| Crystal | System | Theory | Remark | Result |
|---|---|---|---|---|
| an isolated pair of neutral Ti and Rb atoms | lowest electronic state found, relative to the separate atoms | scalar-relativistic PBE0 | not checked against measurements | interaction energy (0.6 Å apart) 811.8 eV; interaction energy (0.7 Å apart) 501.5 eV; interaction energy (0.8 Å apart) 317.2 eV; interaction energy (0.9 Å apart) 202.0 eV; interaction energy (1 Å apart) 131.8 eV; interaction energy (1.1 Å apart) 87.81 eV |
| gas-phase DEA reaction AlFI2 + e⁻ → AlI2⁻ + F | - | ωB97M-V//ωB97X-D3(BJ) | not checked against measurements | thermochemical threshold energy at 0 K 3.70 eV |